Formula; Symmetry; System; Functional; Result
Mo2GaC MAX phase; -; +1% biaxial strain in the (0001) plane; r2SCAN meta-GGA; strain normal to the (0001) plane -1.117 %
MgGePAs; No. 24; -; DFT-LDA; formation energy -0.26 eV per atom